First-principles data

CCSD(T)//PBE0-D3(BJ) gives the gas-phase reaction LiMe → Li + Me (remark: not checked against measurements) a bond dissociation enthalpy (BDE) at 298 K of 199.8 kJ/mol.

HSE06 at r2SCAN's lattice predicts that the C<sub>O</sub>-C<sub>O</sub> associate in monoclinic ZrO<sub>2</sub> in P2<sub>1</sub>/c, monoclinic (defect charge +2, O site with CN = 3, C1 point symmetry) (remark: the structure may be metastable in r2SCAN) has a d(C–C) at the defect of 1.243 Å.

RPBE + dilute-defect thermodynamics gives Ta vacancy in Ta2Si in I4/mcm (remark: the same calculation in r2SCAN missed its lab check on diffusion in compounds) an apparent defect formation energy at 300 °C, stoichiometric composition of 2.48 eV, an effective formation energy at 300 °C with 0.2 at.% excess Si of 1.68 eV and an effective formation energy at 300 °C with 0.2 at.% excess Ta of 3.59 eV.

rev-vdW-DF2 predicts that a 4-atom Ir cluster on monolayer MoTe2 (unreacted with the surface) (remark: the same calculation in r2SCAN+rVV10 missed its lab check; rests on an intact structure that is metastable against reacting with the surface; the flat form isn't level) has an energy of the heaped or upright form less the flat-lying form of -1.05 eV.

ωB97M-V//r2SCAN+rVV10 predicts that acetic acid adsorbed on hydroxylated rutile SnO2(110), with 4.7 terminal OH and 4.7 bridging OH per nm² (adsorbed without dissociation, 0.78/nm²) (remark: not checked against measurements; depends on the slab's thickness) has an adsorption energy (negative if bound) of -0.75 eV.

RPBE//rev-vdW-DF2 gives the decomposition of adsorbed CH<sub>2</sub>NH<sub>2</sub> to adsorbed CHNH<sub>2</sub> and adsorbed H on the nitrogen-terminated (10-11) face of ε-TaN (remark: not checked against measurements) a ΔE of reaction with adsorbates at infinite separation of -0.51 eV.

r2SCAN+rVV10 predicts that wurtzite Al<sub>0.75</sub>Sc<sub>0.25</sub>N alloyed with Zn and Hf at 4.17% and 4.17% of the cation sites, respectively (zero stress, one Al<sub>32</sub>Sc<sub>12</sub>Hf<sub>2</sub>Zn<sub>2</sub>N<sub>48</sub> special quasirandom structure (SQS)) has a low-frequency dielectric constant for E ⊥ c, clamped cell of 9.42 and a static k value along c at fixed strain of 12.70.

ωB97M-V//ωB97X-D3(BJ) predicts that the gas-phase dissociative ionization e⁻ + Se(OMe)2 → Se(OMe) + OCH3⁺ (rearranged) + 2 e⁻ (remark: not checked against measurements) has a thermochemical onset at 0 K of 9.53 eV.